Calculated properties

formula, space group, case, method, remark, result
trigonal PbGe8Si3, P3m1, at 2 GPa, r²SCAN, -, lowest zone-centre optic mode frequency (negative when imaginary) 32.68 1/cm
AgIn2, Fm-3m, -, r²SCAN, -, length of lattice vector a 6.613 Å; ρ_calc 7.750 g cm⁻³; mean nearest-neighbour distance 2.864 Å; average bond length from Ag to its 8 closest atoms 2.864 Å
Al5P2As3, I-4m2, on the lattice of Ga5P2As3, HSE, -, computed direct band gap 2.259 eV
orthorhombic CaO3, Aea2, +1% biaxial strain in the (001) plane, AK13, -, computed band gap 3.70 eV
tetragonal Zn2SSe, I-42d, +1% biaxial strain in the (110) plane, BLYP, doubtful: the differences between the cells may be largely numerical noise or rounding; without LO-TO splitting, top zone-centre optical mode 289 1/cm
tetragonal Ga2PN, P4/mmm, -2.4% biaxial strain in the (001) plane, LAK, -, D(E) averaged from about 0.2 eV below to about 0.2 eV above E_F 0.321 states/eV per atom; avg. Fermi velocity v_F 5.541 10⁵ m/s; E_strained − E_unstrained 15.14 meV per atom; average of the two in-plane principal stresses (tension taken as positive) -7.237 GPa
orthorhombic La2SeO5, Aem2, at 4 GPa, r²SCAN, -, length of lattice vector a 10.99 Å; unit cell dimension b 16.36 Å; c-axis length 5.643 Å; ρ_calc 5.720 g cm⁻³; mean nearest-neighbour distance 1.972 Å; d_min(O–first shell) 1.684 Å
GaSc4N5, I-4, -, HSE, -, ρ_calc 3.855 g cm⁻³; mean nearest-neighbour distance 2.041 Å; length of lattice vector a 7.579 Å; c-axis length 4.793 Å; average bond length from Sc to its 4 closest atoms 2.097 Å